Simulation summary

| crystal | space group | system | theory | remark | result |
|---|---|---|---|---|---|
| In4NP3 | R3m | uniaxial strain ε = -3% along [1-100] | GFN1-xTB (tight binding) | - | energy relative to the unstrained cell 4.901 meV/atom; uniaxial stress, positive in tension -2.050 GPa |
| Ge5Si9 | R3m | under biaxial strain of -1% in the (10-10) plane | Tersoff (force field) | - | energy relative to the unstrained cell 2.440 meV/atom; mean in-plane stress, positive in tension -1.905 GPa |
| SrCaRu2O6 | Imm2 | +1.5% uniaxial strain along [100], other dimensions held | SevenNet-l3i5 (machine-learned potential) | - | energy relative to the unstrained cell 1.948 meV/atom; uniaxial stress, positive in tension 3.371 GPa |
| Sn4SiGe3 | P3m1 | +3% biaxial strain in the (0001) plane, other dimensions held | GGA-PBEsol | - | energy relative to the unstrained cell 19.03 meV/atom; mean in-plane stress, positive in tension 3.528 GPa |
| InGa5N6 | R3 | +1.6% biaxial strain in the (11-20) plane | GFN1-xTB (tight binding) | - | energy relative to the unstrained cell 3.914 meV/atom; mean in-plane stress, positive in tension 2.841 GPa |
| CdO4SnZn | Imma | under uniaxial strain of -4.5% in the [100] direction, other dimensions fixed | LDA | - | energy relative to the unstrained cell 15.91 meV/atom; uniaxial stress, positive in tension -9.429 GPa |
| HfO2 | P4_2/nmc | under biaxial strain of -1% in the (001) plane | PET-OMAD-S (machine-learned potential) | - | energy relative to the unstrained cell 3.924 meV/atom; mean in-plane stress, positive in tension -5.912 GPa |
| Ag5NiSn2 | Pm | under biaxial strain of +1% in the (100) plane | SevenNet-0 (machine-learned potential) | - | energy relative to the unstrained cell 0.560 meV/atom; mean in-plane stress, positive in tension 0.470 GPa |
| InLa2O6Sc | P2_1/c | sheared by +2.25% between the [010] and [001] axes | GGA-PBE | - | energy relative to the unstrained cell 1.410 meV/atom; shear stress 1.438 GPa |
| C5Nb2Ta2W | R-3m | under biaxial strain of -1% in the (0001) plane | r²SCAN | - | energy relative to the unstrained cell 4.392 meV/atom; mean in-plane stress, positive in tension -6.217 GPa |
| S5Se3Sn4 | P3m1 | under biaxial strain of -3% in the (0001) plane | MACE-MPA-0+D3(BJ) (machine-learned potential) | - | energy relative to the unstrained cell 21.97 meV/atom; mean in-plane stress, positive in tension -5.256 GPa |
| Ge4Si6W5 | Cm | under biaxial strain of -1% in the (001) plane | MACE-MPA-0 (machine-learned potential) | - | energy relative to the unstrained cell 4.667 meV/atom; mean in-plane stress, positive in tension -5.364 GPa |
| Fe2Mn | C2/m | under biaxial strain of -1.6% in the (010) plane | GGA-PBEsol | doubtful | energy relative to the unstrained cell 5.866 meV/atom |
| AuF6O2 | P-1 | under uniaxial strain of -3% in the [100] direction, other dimensions fixed | rev-vdW-DF2 | - | energy relative to the unstrained cell 2.496 meV/atom; uniaxial stress, positive in tension -1.162 GPa |
| BiHfKO6Sr | F-43m | under biaxial strain of +1.5% in the (001) plane | vdW-DF-cx | - | energy relative to the unstrained cell 6.637 meV/atom; mean in-plane stress, positive in tension 4.732 GPa |
| Cd3Hg3S5Se | P3m1 | (0001) plane strained biaxially by -3%, remaining dimensions unchanged | Stillinger-Weber (force field) | - | energy relative to the unstrained cell 22.23 meV/atom; mean in-plane stress, positive in tension -4.912 GPa |
| Al2GaInN4 | Cm | uniaxial strain ε = +4.5% along [001] | PET-MAD-S 1.6 (machine-learned potential) | - | energy relative to the unstrained cell 20.09 meV/atom; uniaxial stress, positive in tension 12.09 GPa |
| GeIr3PtSi3 | Pm | uniaxial strain ε = +2.4% along [010] | MACE-MPA-0 (machine-learned potential) | - | energy relative to the unstrained cell 3.463 meV/atom; uniaxial stress, positive in tension 3.101 GPa |
| CuRh | P-6m2 | under biaxial strain of -1% in the (0001) plane | CHGNet 0.3.0 (machine-learned potential) | - | energy relative to the unstrained cell 2.535 meV/atom; mean in-plane stress, positive in tension -3.046 GPa |
| SnSi2O6 | C2 | -1.5% biaxial strain in the (001) plane | CHGNet 0.3.0 (machine-learned potential) | - | energy relative to the unstrained cell 0.505 meV/atom; mean in-plane stress, positive in tension -0.412 GPa |
| CoNiSi4 | R-3m | under biaxial strain of -1.6% in the (11-20) plane | PET-OMAD-S (machine-learned potential) | - | energy relative to the unstrained cell 6.735 meV/atom; mean in-plane stress, positive in tension -5.306 GPa |
| GaScO3 | R-3 | +1.5% uniaxial strain along [11-20] | GGA-PBEsol | - | energy relative to the unstrained cell 1.517 meV/atom; uniaxial stress, positive in tension 3.224 GPa |
| O9Pb3Ti2Zr | Pm | under biaxial strain of +0.8% in the (010) plane | GGA-PBE | - | energy relative to the unstrained cell 0.450 meV/atom; mean in-plane stress, positive in tension 0.871 GPa |
| ZnIn2Se4 | I-4 | +0.75% biaxial strain in the (001) plane | r²SCAN | - | energy relative to the unstrained cell 0.488 meV/atom; mean in-plane stress, positive in tension 0.376 GPa |
| Hg6SeTe6Zn | R3m | (0001) plane strained biaxially by +2%, remaining dimensions unchanged | PET-OMAD-S (machine-learned potential) | - | energy relative to the unstrained cell 7.603 meV/atom; mean in-plane stress, positive in tension 1.758 GPa |
| MgO2Zn | Pm | (010) plane strained biaxially by +2%, remaining dimensions unchanged | rigid-ion Morse (force field) | - | energy relative to the unstrained cell 7.937 meV/atom; mean in-plane stress, positive in tension 5.156 GPa |
| LaYO3 | P3m1 | -2% uniaxial strain along [0001] | GGA-PBEsol | - | energy relative to the unstrained cell 1.979 meV/atom; uniaxial stress, positive in tension -1.967 GPa |
| MoO6W | Pm | under biaxial strain of +2% in the (001) plane | rev-vdW-DF2 | - | energy relative to the unstrained cell 8.535 meV/atom; mean in-plane stress, positive in tension 5.291 GPa |
| delafossite CuInO2 | R-3m | under biaxial strain of -1% in the (0001) plane | revPBE | - | energy relative to the unstrained cell 1.497 meV/atom; mean in-plane stress, positive in tension -1.651 GPa |
| KLiN2Sn | P-4m2 | under biaxial strain of +1% in the (100) plane | PBEsol+D3(BJ) | - | energy relative to the unstrained cell 1.180 meV/atom; mean in-plane stress, positive in tension 1.265 GPa |
| L10 CuNi | P4/mmm | (001) plane strained biaxially by -2.4%, remaining dimensions unchanged | PET-OMat-S (machine-learned potential) | - | energy relative to the unstrained cell 16.50 meV/atom; mean in-plane stress, positive in tension -10.49 GPa |
| HfO4V | Cmmm | under biaxial strain of -1.5% in the (001) plane | GGA-PBEsol | doubtful | energy relative to the unstrained cell 5.582 meV/atom |